First-principles data

Q: What does HSE06 give for Al in an interstitial position in ZB indium(III) phosphide?
A: The distance from the Al atom to its nearest neighbour, P (charge +3) is 2.43 Å, the distance from the Al atom to its nearest neighbour, P (charge +2) is 2.44 Å and the distance from the Al atom to its nearest neighbour, P (charge +1) is 2.44 Å.